Computed values

When an In atom (bonded to 6 O; 2.69 Å from the defect) at interstitial H (charge -1; as H on metal; nearest metals Ga at 1.6 Å, In at 2.0 Å, Ga at 2.7 Å, In at 2.7 Å and Ga at 3.3 Å) in indium gallium oxide (amorphous, 1 In per 1 Ga) is calculated with LAK on r²SCAN geometries (remark: such values missed their lab check, which had only other elements; a learned potential made the glass; usually not the lowest form at this charge), the ¹¹⁵In nuclear quadrupole coupling constant (C_Q) is 184 MHz. When an O atom (neighbours Zn at 1.98 Å (which has 4 O), Zn at 2.05 Å (4 O), Zn at 2.09 Å (5 O), In at 2.33 Å (5 O)) in indium zinc oxide (amorphous, 1 In per 2 Zn) (undefected host, quenched structure no. 5) is calculated with r2SCAN (remark: not checked against measurements; a learned potential made the glass), the initial-state oxygen 1s core-electron binding energy minus its mean value in the film without defects is -0.26 eV. We ran PBEsol ΔSCF on r²SCAN+rVV10 geometries on an F atom (in a molecule with no bond to the surface; bonded to I; F-I 1.89 Å; one of 4 alike) of intact adsorbed IF5 on (101) surface of α-cristobalite SiO$_2$ with a single-silanol density of 4.9 nm⁻² (at a coverage of 0.61/nm²) (remark: its lab check passed, but had no case like this) and found that its F 1s core ionization energy (relative to the vacuum level of the surface with no adsorbate, calibrated using one experimental peak) is 691.55 eV. We ran ωB97X-D3(BJ) on an intermediate of the gas-phase ligand exchange Rh(acac)(cod) + AlH(CH3)2 → RhH(cod) + Al(acac)(CH3)2 (singlet, with both the old and the new bonds; acac: acetylacetonate, cod: 1,5-cyclooctadiene) and found that its ΔS(298 K, 1 bar) relative to separated reactants is -180.0 J/(mol K), its Rh–Al bond length (additional bond between the reactants) is 2.67 Å, its Mayer bond order (MBO) of the additional Rh–Al bond linking the reactants is 0.25 and its Hirshfeld charge of the first reactant fragment is 0.16 e. We ran PBEsol on HSE06 geometries on N on O's site next to S on O's site in monoclinic HfO2 (P21/c) (charge 0, spin 1/2, on the O site with 4 Hf at a mean 2.20 Å and the O site with 3 Hf at a mean 2.08 Å, about C1 symmetry, nucleus: S with 5 Hf at 2.43 to 3.07 Å, 1 N at 2.49 Å and 3 O at 2.62 to 2.72 Å, part of the defect, 2.49 Å from the atom with the most spin) (remark: this charge is never the stable one; the isotropic part lacks core polarization) and found that its isotropic ³³S hyperfine constant is 55.8 MHz and its anisotropic ³³S hyperfine parameter b (A∥ = a + 2b) is 39.9 MHz. We ran r2SCAN on vacancy-assisted silver migration in niobium trialuminide (NbAl$_3$) (I4/mmm, No. 139) (on the Al sublattice, in a pair with one Al vacancy) (remark: not checked against measurements) and found that its solute–vacancy binding enthalpy at 0 K (positive when the pair is bound) is -0.16 eV. We ran r2SCAN on brittle cleavage parallel to the (100) crystallographic plane of nickel disilicide (NiSi$_2$) (Fm-3m, No. 225) (fluorite structure) (remark: this method missed its lab check; leaves out plastic flow and lattice trapping) and found that its minimum Griffith mode-I fracture toughness over crack-front directions is 0.70 MPa m^0.5 and its highest mode-I Griffith critical stress intensity K$_G$ among all crack-front directions is 0.75 MPa m^0.5. When the {100}-microfaceted close-packed step (A step) on the (111) surface of cobalt metal (Co) (Fm-3m, No. 225) (non-reconstructed (112) vicinal slab, 1 ML step height, 5.7 Å terrace width) is calculated with RPBE on rescaled PBEsol geometries (remark: the same calculation in r2SCAN+rVV10 missed its lab check), the E$_{step}$ per period along the step is 420 meV and the step energy per unit length is 167.2 meV/Å.